Task: estimate the HSE result for Hg2Cd2Se3Te (Pm) (+0.75% biaxial strain in the (100) plane).
Answer: computed smallest direct gap 0.312 eV

Q: What does r²SCAN give for Ni3PtAs8 (R-3, No. 148)?
A: The density is 8.169 g/cm³, the mean distance to the nearest neighbour is 2.399 Å, the lattice constant a is 8.239 Å, the lattice constant c is 10.07 Å, the mean distance from Pt to its 6 nearest neighbours is 2.492 Å and the mean distance from Ni to its 6 nearest neighbours is 2.400 Å.

Task: estimate the DFT-LDA result for SrMgSi (P42/mmc, No. 131).
Answer: density of states within about 0.2 eV of the Fermi level 0.252 states/eV per atom

Task: estimate the r²SCAN result for CsZnSb (P63/mmc, No. 194).
Answer: formation energy -0.51 eV per atom

Q: What does r²SCAN+D3(BJ)-ATM give for CsRb4ICl4 (Imm2, No. 44)?
A: The mean electron effective mass is 0.41 electron masses.

Task: estimate the PET-MAD-S 1.6+D3(BJ) (machine-learned potential) result for PdPtSn2S8 (P-1, No. 2) (remark: without LO-TO splitting).
Answer: highest zone-center phonon frequency 340 cm⁻¹

Task: estimate the DFT-LDA result for Ca3Cd2As4 (C2/m, No. 12) (constrained to the Ca3Cd2P4 lattice).
Answer: density of states within about 0.2 eV of the Fermi level 0.141 states/eV per atom

Q: What does HSE give for LaBiAl2O6 (R3, No. 146) (under biaxial strain of +3% in the (0001) plane)?
A: The computed band gap is 4.45 eV.